DFT results

tetragonal Mo2Si [I4/mcm, tetragonal], chromium substituting for molybdenum (Cr(Mo)), 1 in 16 by r²SCAN -> substitution energy E_sub 0.76 eV
tetragonal BeCdSn2As4 [I-4, tetragonal], bismuth substituting for tin (Bi(Sn)) (site 2 of 2), 1 in 8 by r²SCAN -> substitution energy E_sub 1.32 eV
hexagonal LaBr3, selenium substituting for bromine (Se(Br)), 1 in 18 by HSE06 (remark: doubtful: it includes the strain energy of another functional's geometry) -> substitution energy E_sub 2.21 eV
rhombohedral Pt3Ag4 [R3, rhombohedral], gold substituting for silver (Au(Ag)) (site 1 of 2), 1 in 16 by vdW-DF3-opt2 -> substitution energy E_sub -0.06 eV
trigonal RuCu3Al6 [P3m1, trigonal], silicon substituting for aluminum (Si(Al)) (site 3 of 6), 1 in 24 by PBEsol -> substitution energy E_sub 0.15 eV
hexagonal WSi2, tellurium substituting for tungsten (Te(W)), 1 in 9 by SevenNet-l3i5+D3(BJ) (machine-learned potential) -> substitution energy E_sub 5.77 eV
orthorhombic Fr2Ga3 [Fmmm, orthorhombic], tin substituting for gallium (Sn(Ga)) (5-fold site), 1 in 18 by r²SCAN -> substitution energy E_sub 0.37 eV
hexagonal Nb4ZnAlC2 [P-6m2, hexagonal], phosphorus substituting for carbon (P(C)), 1 in 8 by r²SCAN -> substitution energy E_sub 1.50 eV
orthorhombic Ti3Pt2NiGe3 [Imm2, orthorhombic], indium substituting for germanium (In(Ge)) (next to 2 Ni, 2 Pt and 6 Ti), 1 in 12 by r²SCAN -> substitution energy E_sub 1.46 eV
monoclinic Ag2FeGeSe4 [Pm, monoclinic], aluminum substituting for germanium (Al(Ge)), 1 in 4 by SOGGA (remark: doubtful: it includes the strain energy of another functional's geometry) -> substitution energy E_sub -1.27 eV
Nb3Ir [Pm-3n], Pb substituting for Ir, 1 in 8 by optB88-vdW (remark: doubtful: it includes the strain energy of another functional's geometry) -> substitution energy E_sub 3.06 eV
rhombohedral SnSb2Te4 [R-3m, rhombohedral], germanium substituting for tellurium (Ge(Te)) (3-fold site), 1 in 16 by rVV10 -> substitution energy E_sub 0.98 eV